DFT (PBEsol) gives CsAuMnTe2 (Cmme) (on the lattice of CsAuHgTe2) a lowest optical-branch frequency at the BZ center (negative for an imaginary mode) of -26.00 cm-1.

DFT (PBEsol) predicts that NaLiMgTe2 (P3m1, #156) has a volume per atom of 27.6 Å^3/atom.

HSE06 hybrid DFT predicts that ordered AlP0.8Sb0.2 (I-4m2, #119) has a calculated lowest direct bandgap of 1.581 eV.

PET-OMat-S (machine-learned potential) gives HgZnCdSe3 (Cc, #9) (+2% strain applied along the [010] axis) an energy relative to the unstrained structure of 1.818 meV per atom and a uniaxial stress σ (positive in tension) of 1.025 GPa.